Task: estimate the r2SCAN+rVV10 result for Mg substituting for Ni in Ni3N (space group P6322) (1 in 18) (remark: doubtful: it includes the strain energy of another functional's geometry).
Answer: substitutional energy -0.5 eV

Task: estimate the TASK result for the (100) facet of CrWB (space group Immm) (t_film = 9.1 Å).
Answer: density of states within about 0.2 eV of the Fermi energy 0.579 states/eV per atom

Q: What does DFT-PBEsol give for a (001) film of CrAl12 (about 8 Å thick)?
A: The degree of spin polarisation around E_F is -18.37 % and the maximum site-projected spin moment is 0.828 μB.

Task: estimate the hybrid DFT (HSE06) result for Ti-site Bi in ilmenite-type TiNiO3 (25% Bi substitution) (remark: not the ground state).
Answer: calculated widest gap in the density of states around E_F 2.365 eV, calculated HOMO-LUMO energy gap ΔE_HL 0.095 eV, net μ_spin per cell 7 μB and maximum site-projected spin moment 1.710 μB

Q: What does MACE-MPA-0 (machine-learned potential) give for the (100) facet of AlIr2ZrCa (space group I-4m2) (t_film = 4.2 Å)?
A: The surface formation energy is 1.1 J m⁻².

Task: estimate the SCAN+rVV10 result for Bi substituting for Te (site 2 of 5) in Ga3AlSeTe5 (space group Cm) (1 in 15) (remark: doubtful: it includes the strain energy of another functional's geometry).
Answer: substitutional energy 1.2 eV

Q: What does TASK give for Mo substituting for Ca in Ca4Al6O13 (space group I-43m) (1 in 8)?
A: The net μ_spin per cell is 2 μB and the maximum site-projected spin moment is 1.472 μB.

Task: estimate the PBEsol+DMFT result for the (010) facet of monoclinic WNiO4 (t_film = 11.2 Å) (remark: not the ground state).
Answer: largest local d moment surviving at long times in the paramagnet 1.882 μB and largest equal-time local magnetic moment of any d shell 1.918 μB

Q: What does rev-vdW-DF2 give for Cd substituting for La in MgLa2GeO6 (space group R-3) (1 in 6) (remark: doubtful)?
A: The net μ_spin per cell is 0.354 μB and the maximum site-projected spin moment is 0.028 μB.

Task: estimate the DFT (r2SCAN) result for the (110) facet of AgAuYCa (space group F-43m) (t_film = 7.6 Å).
Answer: surface formation energy 0.9 J m⁻²

Q: What does SevenNet-0 (machine-learned potential) give for the (001) facet of GaCuMg4 (space group C2/c) (t_film = 7.2 Å)?
A: The surface formation energy is 0.8 J m⁻².

Task: estimate the DFT (r2SCAN) result for a neutral missing Sn atom in SnFe3Ta2 (space group P63/mmc) (36-atom host supercell).
Answer: density of states within about 0.4 eV of the Fermi energy 0.798 states/eV per atom, degree of spin polarisation around E_F 30.07 %, net μ_spin per cell 37.19 μB and maximum site-projected spin moment 2.442 μB

Task: estimate the r2SCAN+rVV10 result for the (100) surface of CaRuSn (space group P4/nmm) (11.3 Å film) (remark: doubtful: it includes the strain energy of another functional's geometry).
Answer: surface formation energy 1.4 J m⁻²

Q: What does DFT-PBEsol give for the (100) facet of Sn6Au2Mn (space group Immm) (t_film = 9.0 Å)?
A: The surface formation energy is 0.7 J m⁻².

Task: estimate the EV93 result for Al3NiCo2 (space group P4/mmm).
Answer: density of states within about 0.2 eV of the Fermi energy 0.599 states/eV per atom

Task: estimate the hybrid DFT (HSE06) result for Al2Ti2Hf (space group P4/mbm) (remark: doubtful: it includes the strain energy of another functional's geometry).
Answer: ΔH_f -0.3 eV/atom

Task: estimate the optPBE-vdW result for the (010) facet of AlGa2BAs4 (space group Cm) (t_film = 5.7 Å).
Answer: ionization potential (IP) 5.3 eV

Task: estimate the DFT (LDA) result for S-site Bi (next to 6 Mg) in ZnCdMg6S8 (space group P4/mmm) (1 in every 16 substituted) (remark: doubtful).
Answer: net μ_spin per cell 0.258 μB and maximum site-projected spin moment 0.109 μB

Q: What does DFT (LDA) give for SnMn2F6 (space group P-31m)?
A: The maximum site-projected spin moment is 4.587 μB.

Q: What does EAM (force field) give for Ni4PtPd3Fe6 (space group P1)?
A: The aggregate shear-wave velocity V_S is 2.071 km s⁻¹ and the Debye temperature from elastic constants is 301.0 K.

Q: What does OFR2 give for Pd-site Ag in PdPtCa2 (space group P4/mmm) (1 in every 8 substituted) (remark: doubtful: it includes the strain energy of another functional's geometry)?
A: The substitutional energy is 0.5 eV.

Q: What does DFT (r2SCAN) give for the (110) facet of GaCuGe (space group F-43m) (t_film = 10.2 Å)?
A: The workfunction is 4.6 eV.

Q: What does hybrid DFT (HSE06) give for the (11-20) facet of SnRuMg2 (space group P63/mmc) (t_film = 9.1 Å)?
A: The workfunction is 4.2 eV.

Q: What does DFT (r2SCAN) give for RuNiGeSi (space group P21)?
A: The shortest nearest-neighbor distance is 2.355 Å.